Q: What does DFT-r2SCAN give for EuSi(PO4)2 in R-3?
A: The calculated density is 4.61 g/cm^3, the energy above the lowest-energy combination of other phases is 65 meV atom⁻¹ and the atomisation energy per atom is 5.78 eV atom⁻¹.

Task: estimate the r2SCAN+rVV10 result for KAuI₃ in P2₁/c (spin polarization neglected).
Answer: calculated density 5.42 g/cm^3 and atomisation energy per atom 2.55 eV atom⁻¹

Q: What does DFT-PBE give for zirconium dioxide (ZrO₂) in C2/m?
A: The calculated density is 4.52 g/cm^3, the energy above the lowest-energy combination of other phases is 44 meV atom⁻¹ and the atomisation energy per atom is 7.52 eV atom⁻¹.
Experiment gives ZrO2 (phase not stated) a density of 6.1 g/cm³ (ceramic, approximate value) and a cohesive energy of 7.573 eV per atom (heats of formation).

Q: What does DFT-r2SCAN give for YScCo₂Ge₄ in Pmma?
A: The calculated density is 6.65 g/cm^3, the energy above the lowest-energy combination of other phases is 53 meV atom⁻¹, the atomisation energy per atom is 4.66 eV atom⁻¹ and the electronic density of states at the Fermi level N(E_F) is 0.43 per eV per atom.